Computed values

We ran GGA-PBEsol on the (100) surface plane of Ag3 Au4 Pd1 (space group I4/mmm) (4.0 Å slab) and found that its surface energy is 1.29 J/m².
We ran r²SCAN on the (100) surface plane of Ba2 Hg1 Sb2 (space group Cmc21) (7.3 Å slab) and found that its surface energy is 0.56 J/m².
We ran HSE12s on the (100) surface plane of Ga2 Mg1 Sr1 Zn1 (space group I-4m2) (6.5 Å slab) (remark: doubtful: it includes the strain energy of another functional's geometry) and found that its surface energy is 0.95 J/m².
When the (11-20) surface of In3AlO6 (space group P-6m2) (5.1 Å film) is calculated with LDA (remark: doubtful: it includes the strain energy of another functional's geometry), the surface energy is 1.49 J/m².
When the (110) surface plane of Ca4 Mg5 Sc1 (space group P4/mmm) (8.0 Å slab) is calculated with LDA (remark: doubtful: it includes the strain energy of another functional's geometry), the surface energy is 0.85 J/m².
We ran PBEsol+D3(BJ) on the (10-10) surface of SrTe (space group P63/mmc) (11.9 Å film) and found that its surface energy is 0.80 J/m².
When the (10-10) surface plane of In1 Sb1 Se2 (space group R-3m) (12.0 Å slab) is calculated with LDA (remark: doubtful: it includes the strain energy of another functional's geometry), the surface energy is 0.45 J/m².
We ran EAM (force field) on the (110) surface plane of Cu1 Pt1 Zr4 (space group P4/mmm) (9.3 Å slab) and found that its surface energy is 1.63 J/m².
When the (11-20) surface plane of Ge2 Ni2 Ti1 Zr1 (space group R3m) (6.0 Å slab) is calculated with N12 (remark: doubtful: it includes the strain energy of another functional's geometry), the surface energy is 2.25 J/m².
When the (11-20) surface plane of As2 Ca1 La1 Pd2 (space group P-3m1) (8.6 Å slab) is calculated with vdW-DF3-opt1 (remark: doubtful: it includes the strain energy of another functional's geometry), the surface energy is 1.32 J/m².
When the (100) surface plane of Ca1 Ir1 Ta1 (space group P4/nmm) (4.5 Å slab) is calculated with BEEF-vdW (remark: doubtful: it includes the strain energy of another functional's geometry), the surface energy is 1.44 J/m².
We ran HSE06 on the (11-20) surface of Hf4GePN2 (space group P-6m2) (6.6 Å film) (remark: doubtful: it includes the strain energy of another functional's geometry) and found that its surface energy is 1.89 J/m².